{"compound": "HfSiO4 glass", "system": "reaction Si-O + H2S → Si-SH + H-O of one molecule with one Si-O bond, attack on the Si of an SiO4 unit at one 1.6 Å bond chosen for a low saddle point, leaving O shared by 2 Si with a bridging angle of 130°", "method": "r²SCAN+rVV10", "remark": "a learned potential made the glass; the molecule splits at another bond first; the attacked bond doesn't fully break", "zero-point correction to the reaction energy (from the free gas and the empty glass) [eV]": 0.16}
{"compound": "amorphous Al2SiO5", "system": "reaction Al-O + H2 → Al-H + H-O of one molecule with one Al-O bond, at one 1.7 Å bond picked for a low transition state and for a low product, with the attacked Al bonded to 4 O, and the leaving O to 2 Al at an angle of 126° to the bond", "method": "r²SCAN+rVV10", "remark": "a learned potential made the glass; the attacked bond doesn't fully break", "zero-point correction to the reaction energy (from the free gas and the empty glass) [eV]": 0.22}
{"compound": "GaN(0001) at θ(F) = 0.75 ML with respect to top-layer Ga", "system": "ligand transfer F* + Si(CH3)4 → CH3* + SiF(CH3)3, which hands CH3 to a top Ga atom (originally bonded to 3 N and 3 F), surface area of 1.40 nm² per cell", "method": "r²SCAN+rVV10", "remark": "other bonds change too; the polar slab has an unscreened field", "zero-point correction to the reaction energy (from the separated reactants to the separated products) [eV]": -0.01}
{"compound": "otherwise clean Si(001)-2×1", "system": "reaction Ge2H5* → GeH2* + GeH3* (decomposition of an adsorbed fragment; the group's GeH3 moves to a surface Si atom that is bonded to its site, and its Ge atom bonds to a surface Si atom that is bonded to its site) at neighbouring atoms of two dimers in one row (Si-Ge2H5 and Si-H), 2.36 nm² cell", "method": "r²SCAN+rVV10", "remark": "a state with two lone dangling bonds may have a lower, spin-polarized form; other bonds change too; the reference surface relaxed to a lower form", "zero-point correction to the reaction energy [eV]": 0.03}
{"compound": "hydroxylated bixbyite In2O3(111), OH_br density = 3.4 nm⁻² (br = bridging)", "system": "reaction O-H* + GaCl3 → O-GaCl2* + HCl (first ligand exchange), A = 1.78 nm² per surface cell", "method": "r²SCAN+rVV10", "remark": "other bonds change too", "zero-point correction to the reaction energy (from the separated reactants to the separated products) [eV]": -0.07}
{"compound": "H-covered Ge(001)-2×1", "system": "reaction SiH3(g) + H* → SiH4(g) (abstraction by a radical) at a surface Ge atom, 2.56 nm² cell", "method": "r²SCAN+rVV10", "zero-point correction to the reaction energy (from the separated reactants to the separated products) [eV]": 0.07}
{"compound": "a-Si3N4 surface model with 4.3 NH2 sites and 4.3 NH sites per nm²", "system": "etch step (*N)2(*NH)SiF + HF(g) → (*N)(*NH)SiF2 + *NH (HF breaking the Si-N back bond (to *N)), Si site with initial bond lengths Si-F 1.61 Å and Si-N 1.70, 1.78, 1.82 Å, breaking the 1.78 Å bond, 1.16 nm² cell", "method": "r²SCAN+rVV10", "remark": "its edge-sharing tetrahedra may be unusually reactive; one patch of a glass that a learned potential made; one site of one small amorphous model; the surface is metastable, as it has a lower form", "zero-point correction to the reaction energy (from the separated reactants to the product) [eV]": 0.15}
{"compound": "monolayer MoS2, with one top S in 16 missing", "system": "reaction AlMe3 → AlMe2* + Me* (dissociative adsorption), A = 1.40 nm² per surface cell", "method": "r²SCAN+rVV10", "remark": "the path was followed in a higher electronic state", "zero-point correction to the reaction energy (from the separated reactants to the product) [eV]": 0.05}
{"compound": "hydroxylated anatase TiO2(001), with 4.7 terminal OH per nm²", "system": "reaction O-Ti(NMe2)3* → O-TiH(NMe2)2* + MeN=CH2 (β-hydride elimination; following O-H* + Ti(NMe2)4 → O-Ti(NMe2)3* + HNMe2; the grafted Ti is bonded to one O of the surface), 1.28 nm² cell", "method": "r²SCAN+rVV10", "remark": "the starting surface has a lower form", "zero-point correction to the reaction energy (to the separated products) [eV]": -0.21}
{"compound": "otherwise clean Ge(001)-2×1, with one Ga atom as the first atom's partner in its dimer", "system": "reaction Cl* + H* → HCl(g) (recombinative desorption) at neighbouring atoms of two dimers in one row (Ge-Cl and Ge-H), 2.56 nm² cell", "method": "r²SCAN+rVV10", "zero-point correction to the reaction energy (to the separated products) [eV]": -0.06}
{"compound": "a-Si:H with C_H = 10 at.% (simulation cell: H12Si108)", "system": "reaction Si-H + NH3 → Si-NH2 + H2 of one molecule with one Si-H bond, one 1.5 Å site chosen for a low transition-state energy, attacked Si having nearest neighbours H (1.50 Å) and Si (2.35, 2.36, 2.38 Å), leaving H having 1 Si", "method": "r²SCAN+rVV10", "remark": "a learned potential made the glass; some cells of the glass have a lower form", "zero-point correction to the reaction energy (from the free gas and the empty glass, with the by-product removed to the gas) [eV]": -0.17}
{"compound": "clean (111) surface of silver", "system": "etch step ClF3(g) → ClF2 (on 3 Ag) + F (on 3 Ag) (ClF3 breaking its Cl-F bond), surface area of 1.15 nm² per cell", "method": "r²SCAN+rVV10", "zero-point correction to the reaction energy (from the separated reactants to the product) [eV]": -0.03}
{"compound": "fluorinated α-Al2O3(0001) with 10.2×10¹⁴ F/cm²", "system": "ligand transfer F* + TiCl4 → Cl* + TiFCl3, which hands Cl to a top Al atom (originally bonded to 2 O and 2 F; already with 2 Cl in place of as many F), surface area of 1.37 nm² per cell", "method": "r²SCAN+rVV10", "remark": "the ligand ends on another atom; the starting surface has a lower form", "zero-point correction to the reaction energy (from the separated reactants to the separated products) [eV]": 0.00}
{"compound": "Ga2O3 glass", "system": "reaction Ga-O + H2S → Ga-SH + H-O of one molecule with one Ga-O bond, one typical bond, r = 1.85 Å, θ(Ga–O–Ga) = 126°, nearest neighbors of attacked Ga: 5 O, of leaving O: 2 Ga", "method": "r²SCAN+rVV10", "remark": "a learned potential made the glass; other bonds change too; the attacked bond doesn't fully break", "zero-point correction to the reaction energy (from the free gas and the empty glass) [eV]": 0.19}
{"compound": "Ta(110) with its terrace covered by 7.3 F per nm²", "system": "etch step *TaOF + *F → TaOF2(g) (the Ta is an adatom, and takes F from the terrace), surface area of 1.23 nm² per cell", "method": "r²SCAN+rVV10", "remark": "the open-shell product is less sure", "zero-point correction to the reaction energy (to the separated products) [eV]": -0.03}
{"compound": "m-ZrO2(001), clean surface", "system": "etch step ClF3(g) → ClF (near the surface, with no covalent bond to it) + 2 F (each on 2 Zr), with the surface's O-Zr and O-O formed (ClF3 breaking its Cl-F bond), surface area of 1.07 nm² per cell", "method": "r²SCAN+rVV10", "remark": "other bonds change too; the surface is metastable, as it has a lower form", "zero-point correction to the reaction energy (from the separated reactants to the product) [eV]": 0.00}
{"compound": "La2O3 glass", "system": "reaction La-O + NH3 → La-NH2 + H-O of one molecule with one La-O bond, for one 2.36 Å bond chosen as representative, with 6 O around the La under attack and 4 La around the leaving O, at 100°, 120° and 133° to the bond", "method": "r²SCAN+rVV10", "remark": "a learned potential made the glass; other bonds change too; the attacked bond doesn't fully break", "zero-point correction to the reaction energy (from the free gas and the empty glass) [eV]": 0.06}
{"compound": "Ta3N5 glass", "system": "reaction Ta-N + HBr → Ta-Br + H-N of one molecule with one Ta-N bond, breaking one 2 Å bond, chosen for its low saddle-point energy, between an attacked Ta with 5 N ligands and a leaving N linking 3 Ta at 113° and 137° to the bond", "method": "r²SCAN+rVV10", "remark": "a learned potential made the glass; other bonds change too; the molecule splits at another bond first; the attacked bond doesn't fully break", "zero-point correction to the reaction energy (from the free gas and the empty glass) [eV]": 0.16}
{"compound": "bare SrO-terminated tetragonal SrTiO3(001)", "system": "etch step SOCl2(g) → Cl (on 4 Sr) + SOCl (on 1 O and 3 Sr), with the surface's Ti-O, Sr-O, Sr-O and Sr-O parted (SOCl2 breaking its S-Cl bond), surface area of 1.21 nm² per cell", "method": "r²SCAN+rVV10", "zero-point correction to the reaction energy (from the separated reactants to the product) [eV]": 0.05}
{"compound": "β-ZrF4(100) with one added ZrF4 unit", "system": "ligand transfer F* + SiCl4 → Cl* + SiFCl3, which hands Cl to the added Zr atom (originally bonded to 6 F; already with 2 Cl in place of as many F), 1.54 nm² cell", "method": "r²SCAN+rVV10", "remark": "the product has a lower form", "zero-point correction to the reaction energy (from the separated reactants to the separated products) [eV]": 0.00}
{"compound": "C96H54 model of a-C:H at 36 at% H", "system": "reaction C-C + HBr → C-Br + H-C of one molecule with one C-C bond, at one 1.58 Å bond picked for a low transition state, with the attacked C bonded to 4 C, and the leaving C to 1 H and 2 C at angles of 110° and 125° to the bond", "method": "r²SCAN+rVV10", "remark": "the glass is a bond-switching model", "zero-point correction to the reaction energy (from the free gas and the empty glass) [eV]": 0.21}
{"compound": "H-covered Ge(001)-2×1", "system": "reaction CH3(g) + H* → CH4(g) (abstraction by a radical) at a surface Sn atom next to Ge, 2.56 nm² cell", "method": "r²SCAN+rVV10", "zero-point correction to the reaction energy (from the separated reactants to the separated products) [eV]": 0.23}